First-principles data

| formula | symmetry | method | result | lab value |
|---|---|---|---|---|
| C17H21BrO | P21 | r²SCAN+rVV10 | electron effective mass along the b axis 1.9 m0; electron effective mass along [100] 2.5 m0 | - |
| Rb2SiTe3 | C2/m | r²SCAN+rVV10 | first-neighbor distance r(Si–Te) 2.46 Å; first-neighbor distance r(Rb–Te) 3.58 Å | - |
| In3BaGe2 | C2/m | r2SCAN meta-GGA | average QTAIM charge of Ba 1.24 e; average QTAIM charge of In 0.17 e; average QTAIM charge of Ge -0.88 e | - |
| BiAgSrF6 | P4_2nm | HSE06 hybrid DFT | calculated band-gap energy 5.09 eV | - |
| Ni14GeAs | P4/mmm | r2SCAN meta-GGA | nearest-neighbour Ni–Ni distance 2.46 Å; first-neighbor distance r(Ni–As) 2.49 Å; first-neighbor distance r(Ni–Ge) 2.49 Å | - |
| HgFr2Cl2F2 | I4/mmm | r²SCAN+rVV10 | average Bader volume of Fr 38.7 Å³; average Bader volume of Hg 18.8 Å³; average Bader volume of Cl 32.9 Å³; average Bader volume of F 15.0 Å³ | - |
| 2H-NbSe2 | - | r²SCAN+rVV10 | elastic stiffness C11 152 GPa; elastic stiffness C12 52.2 GPa; elastic stiffness C13 11.3 GPa; elastic stiffness C33 41.7 GPa; elastic stiffness C44 12.6 GPa | C11 106 GPa, C12 14 GPa, C13 31 GPa, C33 54 GPa, C44 19.5 GPa |
| Bi2Pb2Se5 | P-3m1 | r²SCAN+rVV10 | average Bader volume of Pb 25.2 Å³; average Bader volume of Bi 24.7 Å³; average Bader volume of Se 32.2 Å³ | - |
| Au3Mg5 | I4/mcm | r2SCAN meta-GGA | Fermi-level density of states g(E_F) in the presence of SOC 0.31 per eV per atom | - |
| VCrCoSi | F-43m | r2SCAN meta-GGA | interband contribution to ε_2 at 3 eV 29; interband contribution to ε_2 at 5 eV 10 | - |
| Y5Se7 | C2/m | r²SCAN+rVV10 | Re(ε) at 633 nm 5.7; imaginary part of the relative permittivity at 633 nm 0.83 | - |
| In2Sc | Cmmm | r2SCAN meta-GGA | R at λ = 450 nm 59 %; R at λ = 550 nm 59 %; R at λ = 633 nm 62 %; R at λ = 650 nm 62 % | - |
| SnIr4Mg3 | Pmmm | r2SCAN meta-GGA | Re(ε) at 633 nm -0.84; imaginary part of the relative permittivity at 633 nm 17 | - |
| Pt7TiCa2P3 | I-4m2 | r2SCAN meta-GGA | B_0 166 GPa | - |
| AlPtSc4 | F-43m | r2SCAN meta-GGA | elastic stiffness C11 138 GPa; elastic stiffness C12 57.7 GPa; elastic stiffness C44 32.5 GPa | - |
| YCrIrO6 | P-31c | r²SCAN+U | electron DOS mass m_de 5.6 m0; 300 K effective density of conduction-band states N_C 3.4e+20 cm⁻³; ΔE to next CB (same spin) 0.17 eV; hole effective mass m_p* 3.3 m0; hole density-of-states effective mass 4.4 m0; 300 K effective density of valence-band states N_V 2.3e+20 cm⁻³ | - |